DFT results

compound & space group & case & functional & ΔE relative to the R3 ordered structure (25% unlike pairs) [meV atom⁻¹] \\
\hline
InGaAl₂O₆ & R3, No. 146 & R3 chemical order, 88% hetero-pairs & SevenNet-l3i5 (machine-learned potential) & 14.68 \\